Calculated properties

| Crystal | Functional | Energy difference ΔE with respect to the starting configuration [eV] |
|---|---|---|
| Si: the Si(001) surface with 1 Br, 1 Cl and 2 H added, structure cc0c62 | r²SCAN | -2.51 |